PW6B95-D3(BJ)//ωB97X-D3(BJ) predicts that the gas-phase abstraction Ru(acac)3 + OH → Ru(CH3C(O)CHC(CH2)O)(acac)2 + H2O (acac: acetylacetonate) (remark: the same calculation in ωB97M-V missed its lab check on activation energies) has an activation enthalpy at 298 K (from separated reactants, triplet path) of -21.3 kJ/mol.

r2SCAN on HSE06 geometries gives Si on Y's site in cubic Y2O3 (Ia-3) (charge 0, spin 1/2, on the Y site with 6 O at a mean 2.28 Å, about C1 symmetry, nucleus: Si with 4 O at 1.66 to 1.69 Å, part of the defect, 3.77 Å from the atom with the most spin) (remark: this charge is never the stable one; the isotropic part lacks core polarization) an isotropic ²⁹Si hyperfine coupling a of -25.2 MHz and an axial ²⁹Si hyperfine coupling b (A∥ = a + 2b) of -0.79 MHz.

optB88-vdW//rev-vdW-DF2 predicts that the reaction Cu(acac)* → Cu(CH3C(O)CHC(CH2)O)* + H* on Al/Cu-terminated θ-CuAl2(101) (acac: acetylacetonate) (remark: the same calculation in rev-vdW-DF2 missed its lab check) has an activation barrier from the adsorbed reactant of 1.16 eV.

r2SCAN on HSE06 geometries gives a platinum atom occupying an aluminum lattice site in w-AlN (charge -1, spin 1, about Cs symmetry, nucleus: N with 4 Al at 1.90 to 1.91 Å, 3.05 Å from the atom with the most spin) (remark: the sign means little, as η is near 1) a quadrupole coupling eQVzz/h of ¹⁴N of -0.12 MHz.

GGA-PBEsol predicts that Se-substituted polar orthorhombic ZrO2 (Pca2_1) with Se on 6.25% of the anion sites (zero stress, Zr32O60Se4 supercell, homogeneous switching via Pbcm with O atoms crossing the cation planes) (remark: not checked against measurements) has a switching barrier of 68.7 meV per formula unit, an energy of the reversed state relative to the start, with the dopants left in place of -0.4 meV per formula unit and a spontaneous polarization (half the charge switched along c) of 55.8 μC/cm².

r²SCAN gives an O atom (bonded to 1 In and 3 Ga; 3.65 Å from the defect) at interstitial H (charge -1; as H on metal; nearest metals Ga at 1.5 Å, Ga at 1.9 Å, Ga at 2.8 Å, In at 3.0 Å and Ga at 3.1 Å) in amorphous InGaO_x (In/Ga = 1/2) (remark: not checked against measurements; a learned potential made the glass; usually not the lowest form at this charge; without the cell's charged background, about 0.2 eV higher per unit of positive charge; with the core hole its sign may differ) an initial-state O 1s binding-energy shift (relative to its element's mean in the defect-free film) of 0.21 eV and an initial-state O 1s binding-energy shift (relative to the same atom without the defect) of 0.03 eV.

r²SCAN gives an O atom (bonded to 1 In and 2 Ga at 1.87 to 2.10 Å) in amorphous mixed oxide of indium, gallium and zinc in the atomic proportions 1:4:1 (sample 8, generated by quenching, no defect introduced) (remark: such values missed their lab check; a learned potential made the glass) a quadrupole coupling C_Q of ¹⁷O of 3.29 MHz and a field-gradient asymmetry η of 0.69.

G0W0@ωB97X-D3(BJ)//ωB97X-D3(BJ) predicts that gaseous LaOBr (name: bromooxolanthanum) (remark: not checked against measurements) has a binding energy of occupied level 7 (counted from the highest, with levels of like energy grouped) of 21.5 eV, a binding energy of occupied level 8 (counted from the highest, with levels of like energy grouped) of 22.2 eV, a binding energy of occupied level 9 (counted from the highest, with levels of like energy grouped) of 25.9 eV and a binding energy of occupied level 10 (counted from the highest, with levels of like energy grouped) of 28.6 eV.

harmonic transition-state theory on rev-vdW-DF2 gives the reaction CH3CHCH2* → CH3CCH2* + H* on Al-terminated Ni2Al3(10-11) (remark: this method missed its lab check on barriers) a log10 of the forward rate constant in s⁻¹ (200 °C) of 1.5, a log10 of the forward rate constant in s⁻¹ (300 °C) of 3.6, a log10 of the forward rate constant in s⁻¹ (400 °C) of 5.0, a log10 of the backward rate constant in s⁻¹ (300 °C, per site at unit coverages) of 6.1 and a log10 of the reaction probability per collision from the gas (300 °C) of -0.5.

HISS predicts that an interstitial tantalum atom in zinc-blende GaAs (N↑ − N↓ equivalent to 2 μB at q = +1 and 1 μB at q = 0) (remark: this method missed its lab check) has a transition level above valence band (+1/0) of 1.55 eV and a transition level below conduction band (+1/0) of 0.17 eV.

PBEsol on HSE06 geometries gives Be on Ga's site next to interstitial H in beta-Ga2O3 (C2/m) (charge +1, spin 1/2, on the Ga site with 4 O at a mean 1.84 Å, about C1 symmetry) a net spin on all the Be atoms of 0.00 electrons, a net spin on all the Ga atoms of -0.02 electrons, a net spin on all the H atoms of 0.00 electrons and a net spin on all the O atoms of 1.02 electrons.

HSE06-D3(BJ)//r2SCAN+rVV10 predicts that the reaction C3H7* → H* + C3H6(g) (β-hydride elimination; the group's β H atom goes to the Si atom that bore the alkyl) at the two atoms of one dimer (Si-C3H7 and Si-H) on otherwise H-covered Si(001)-2×1 (2.36 nm² cell) (remark: its k-points omit Γ, so the gap may be too wide) has a theoretical gap of the thin slab with its surface states (before the step) of 2.40 eV, a highest occupied level of the slab (before the step, relative to vacuum) of -5.52 eV, a lowest unoccupied level of the slab (before the step, relative to vacuum) of -3.12 eV, a theoretical gap of the thin slab with its surface states (at the transition state) of 1.60 eV, a theoretical gap of the thin slab with its surface states (after the step, with any gaseous product gone) of 2.41 eV and a highest occupied level of the slab (after the step, with any gaseous product gone, relative to vacuum) of -5.63 eV.